{"formula": "Hg2P3Cl", "sg": "C2/c", "case": "+0.8% uniaxial strain along [100]", "xc": "PBEsol", "calculated band gap [eV]": 0.98}
{"formula": "CaTeO3", "sg": "No. 11", "xc": "r2SCANh", "calculated band gap [eV]": 3.89}
{"formula": "HfTiIr2Si4 (hafnium titanium iridium silicide)", "sg": "No. 6", "case": "-3% uniaxial strain along [010]", "xc": "PBEsol", "calculated band gap [eV]": 0.00}
{"formula": "Al2O2Se", "sg": "No. 139", "xc": "rSCAN", "calculated band gap [eV]": 0.00}
{"formula": "SnGe3Si2N8", "sg": "Pm", "case": "+1% biaxial strain in the (001) plane", "xc": "SCAN", "calculated band gap [eV]": 2.83}
{"formula": "Ca2HfRuO6", "sg": "C2/m", "case": "on the lattice of Sr2HfRuO6", "xc": "PBE", "calculated band gap [eV]": 0.00}
{"formula": "wurtzite GaN", "sg": "No. 186", "xc": "rSCAN", "calculated band gap [eV]": 2.33, "lab value": "band gap = 3.4 eV (2H)"}
{"formula": "InB5N3Sb3", "sg": "No. 5", "xc": "PBE+D3(BJ)", "calculated band gap [eV]": 0.44}